First-principles data

## CaSiN2 [Pbca]
r2SCAN results
CBM effective mass: 2.10 m₀

## SnH5C2PO3 [Cc]
r2SCAN+rVV10 results
CBM effective mass: 1.30 m₀

## RbIF2 [R-3m]
r2SCAN results
CBM effective mass: 0.90 m₀

## KCaZnBr5 [C2/c]
r2SCAN+rVV10 results
CBM effective mass: 0.42 m₀

## LaCuF5 [C2/c]
r2SCAN results
CBM effective mass: 23.00 m₀

## NiFe5O8 [C2/m]
r2SCAN+U results
CBM effective mass: 2.50 m₀

## C9H8N2O7 [Fdd2]
r2SCAN+rVV10 results
CBM effective mass: 11.00 m₀

## Fe3Ge2O8 [P21/c]
r2SCAN+U results
CBM effective mass: 21.00 m₀

## CsIn4Cl5 [C2/m]
r2SCAN+rVV10 results
CBM effective mass: 0.77 m₀

## Sc2I2Br [C2/m]
r2SCAN+rVV10 results
CBM effective mass: 1.80 m₀

## Sr2Mn2O5 [Pbam]
r2SCAN+U results
CBM effective mass: 1.40 m₀

## VP4O12 [Pbcn]
r2SCAN+U results
CBM effective mass: 16.00 m₀

## Pb2YSbO6 [Fm-3m]
r2SCAN results
CBM effective mass: 0.33 m₀

## Rb2GaTiCl6 [C2/m]
r2SCAN+U+rVV10 results
CBM effective mass: 14.00 m₀

## K3In3OsO8 [R-3m]
r2SCAN results
CBM effective mass: 4.40 m₀

## KSrScBr6 [P-31c]
r2SCAN+rVV10 results
CBM effective mass: 23.00 m₀

## C12H11BrO2 [P21]
r2SCAN+rVV10 results
CBM effective mass: 2.40 m₀

## CsSbCl4F2 [P42/m]
r2SCAN+rVV10 results
CBM effective mass: 0.75 m₀

## stannite Ag2CdSnS4
r2SCAN+rVV10 results
CBM effective mass: 0.14 m₀

## rocksalt PbTe [Fm-3m]
HSE06 + spin-orbit coupling results
CBM effective mass: 0.05 m₀
measured: electron mass = 0.21 m_e (halite, density-of-states)

## Ba3(VO)2(PO4)4 [P-1]
r2SCAN results
CBM effective mass: 6.80 m₀

## MnAl2SeS3 [P1]
r2SCAN results
CBM effective mass: 1.70 m₀

## RbSrZnCl5 [C2/c]
r2SCAN+rVV10 results
CBM effective mass: 0.48 m₀

## Sr2CaIrO6 [I4/m]
r2SCAN results
CBM effective mass: 0.84 m₀

## ernstburkeite (C2H30MgO18S2)
r2SCAN+rVV10 results
CBM effective mass: 0.57 m₀

## CsPuGeSe3 [P21/m]
r2SCAN+rVV10 results
CBM effective mass: 0.47 m₀

## Y2PdTe3 [Pnma]
r2SCAN+rVV10 results
CBM effective mass: 0.64 m₀

## Na2HgZnF8 [P-1]
r2SCAN results
CBM effective mass: 37.00 m₀

## BaPr2PtO5 [P4/mbm]
r2SCAN results
CBM effective mass: 0.72 m₀

## KInP2O7 [P21/c]
r2SCAN results
CBM effective mass: 0.54 m₀

## CsTlAgBr6 [C2]
r2SCAN+rVV10 results
CBM effective mass: 15.00 m₀

## ZrOF2 [Pca21]
r2SCAN+rVV10 results
CBM effective mass: 4.00 m₀